NbRuSn (F-43m) by r2SCAN → cell volume per atom 19.8 Å^3/atom
Au4 Se3 Tl2 (Pmmn, No. 59), start: r²SCAN by G0W0 from r2SCAN → minimum over k of Ec(k) − Ev(k) in r2SCAN-based G0W0 1.70 eV, offset of the smallest direct gap above the band gap in G0W0 starting from r2SCAN 0.03 eV
Cd1 Mg2 Mo1 O6 (R3, No. 146) by HSE06 → calculated bandgap 3.40 eV
KLaF4 (R-3m) by r2SCAN → volumetric mass density 3.94 g/cc, formation energy ΔEcp relative to the most competing phases 44 meV per atom, cohesive energy (E_coh) 5.36 eV/atom
LiCo2F7 (C2/c) by r2SCAN+U → volumetric mass density 3.95 g/cc, formation energy ΔEcp relative to the most competing phases 13 meV per atom
Co2 Ga1 Nb2 Sb1 (I-42d, No. 122) by r2SCAN+rVV10 → net spin moment 0.00 μB/atom
Bi2 Ca1 S2 Se2 (R-3m, No. 166) by HSE06+D3 → cell volume per atom 25.5 Å^3/atom
Ba1 I3 Na1 (Cmcm, No. 63) by r2SCAN → ΔEf -1.85 eV/atom
CaIrO3-type manganese sesquioxide, double counting: following, kelvin: 600 by PBEsol+DMFT at 600 K → relative spectral weight of the magnetic ions at the poorer edge of that gap 44 %
Cu1 Ni1 O2 (I41/amd, No. 141) by r2SCAN → net spin moment 0.00 μB/atom
Co2 Mn3 O8 (R-3m, No. 166) by r2SCAN → calculated smallest direct band-gap energy Eg,dir 0.36 eV
Co1 Eu2 Ga6 (Fm-3m, No. 225) by PBE → net spin moment 0.00 μB/atom